trigonal Ba₆RhSb₂ in No. 157 by r²SCAN → DOS near EF (about ±0.4 eV) 0.788 states/eV per atom
monoclinic Mg₂B in No. 12, C(B) defect, 1 of 18 replaced by HSE06 → DOS near EF (about ±0.4 eV) 0.254 states/eV per atom